{"compound": "BaP2Zr", "space_group": "No. 166", "system": "temperature: 1500, phases: crystal", "method": "DFT-r2SCAN", "AIMD crystal volume at 1500 K [Å^3/atom]": 26.49}